First-principles data

formula	symmetry	functional	perceptual lightness L*	a* (CIELAB colour)	CIELAB yellow-blue coordinate b*	chroma C*
hexagonal Y3Mg3Ag2Zn	P-62m	r2SCAN meta-GGA	84	1	1	2
tetragonal Sr2IrAuN	P4/mmm	r2SCAN meta-GGA	77	-3	7	7
cubic ZnZr2Se4	Fd-3m	r2SCAN meta-GGA	58	-14	-3	14
orthorhombic Ca2ZnN	Cmcm	r2SCAN meta-GGA	71	0.00	4	4
orthorhombic Cu5AgZn2	Amm2	r2SCAN meta-GGA	91	0.00	13	13
tetragonal CaAuZnSi2	I-4m2	r2SCAN meta-GGA	72	2	-6	6
tetragonal Ta5W4Rh	P4/mmm	r2SCAN meta-GGA	79	2	5	6
Ba2AgGe	P21/m	r2SCAN meta-GGA	70	-2	0.00	2
MgNi6Ge6	P6/mmm	r2SCAN meta-GGA	78	-1	12	12
orthorhombic HfCuZn2	Cmcm	r2SCAN meta-GGA	79	0.00	0.00	0.00
ZrTi2Ru	Immm	r2SCAN meta-GGA	81	-2	2	3
Ag3Ni2O4	P63/mmc	r2SCAN meta-GGA	64	5	-4	6
TiRu3Be8	P3m1	r2SCAN meta-GGA	81	0.00	1	1
tetragonal SrLaMnO4	I4mm	r2SCAN+U	41	26	4	27
orthorhombic W2MoNiB3	Cmcm	r2SCAN meta-GGA	80	0.00	3	3
orthorhombic Y3Ir4P4	Immm	r2SCAN meta-GGA	71	1	1	1